First-principles data

titanium aluminum carbide (Ti2AlC) (No. 160) by PBEsol → average volume per atom 13.6 Å³/atom
intermetallic TaRh7 (No. 225) by r2SCAN → average volume per atom 14.1 Å³/atom